| formula | case | theory | remark | result |
|---|---|---|---|---|
| gaseous RuOBr3 | name: tribromooxoruthenium | binary-encounter-Bethe (BEB) theory on G0W0 levels//ωB97X-D3(BJ) | not checked against measurements | peak total electron-impact ionization cross section 18.9 Å²; electron energy at the peak of the ionization cross section 68 eV |
| gaseous Ge(OMe) | name: methoxogermanium | binary-encounter-Bethe (BEB) theory on G0W0 levels//ωB97X-D3(BJ) | this method missed its lab check | peak total electron-impact ionization cross section 8.78 Å² |
| gaseous NiCl2(thf) | name: dichloro(tetrahydrofuran)nickel | binary-encounter-Bethe (BEB) theory on G0W0 levels//ωB97X-D3(BJ) | not checked against measurements | peak total electron-impact ionization cross section 21.5 Å²; electron energy at the peak of the ionization cross section 82 eV |
| gaseous ZnMe(GeH3) | name: (germyl)(methyl)zinc | binary-encounter-Bethe (BEB) theory on Hartree-Fock orbitals with an ωB97M-V threshold | this method missed its lab check | peak total electron-impact ionization cross section 10.7 Å² |
| gaseous Cr(CO)3 | name: tricarbonylchromium | binary-encounter-Bethe (BEB) theory on G0W0 levels//ωB97X-D3(BJ) | not checked against measurements; a ground state's spin is unsure | peak total electron-impact ionization cross section 14.0 Å²; electron energy at the peak of the ionization cross section 90 eV |
| gaseous B(NHMe)3 | name: tris(methylamino)borane | binary-encounter-Bethe (BEB) theory on G0W0 levels//ωB97X-D3(BJ) | this method missed its lab check | peak total electron-impact ionization cross section 19.2 Å² |
| gaseous ZnH(tBu) | name: (tert-butyl)hydridozinc | binary-encounter-Bethe (BEB) theory on Hartree-Fock orbitals with an ωB97M-V threshold | this method missed its lab check | peak total electron-impact ionization cross section 14.1 Å² |
| gaseous Al(OiPr)3 | name: triisopropoxoaluminium | binary-encounter-Bethe (BEB) theory on G0W0 levels//ωB97X-D3(BJ) | this method missed its lab check | peak total electron-impact ionization cross section 34.2 Å² |
| gaseous SiH2(AsH3) | name: (arsine)dihydridosilicon | binary-encounter-Bethe (BEB) theory on Hartree-Fock orbitals with an ωB97M-V threshold | this method missed its lab check | peak total electron-impact ionization cross section 10.1 Å² |
| gaseous MoCpH(CO)2 | name: dicarbonyl(cyclopentadienyl)hydridomolybdenum | binary-encounter-Bethe (BEB) theory on G0W0 levels//ωB97X-D3(BJ) | not checked against measurements; a ground state's spin is unsure | peak total electron-impact ionization cross section 24.9 Å²; electron energy at the peak of the ionization cross section 75 eV |
| gaseous Ru(CO)3(PF3) | name: tricarbonyl(trifluorophosphine)ruthenium | binary-encounter-Bethe (BEB) theory on G0W0 levels//ωB97X-D3(BJ) | not checked against measurements | peak total electron-impact ionization cross section 20.8 Å²; electron energy at the peak of the ionization cross section 94 eV |
| gaseous Ge(vinyl) | name: vinylgermanium | binary-encounter-Bethe (BEB) theory on G0W0 levels//ωB97X-D3(BJ) | this method missed its lab check | peak total electron-impact ionization cross section 9.71 Å² |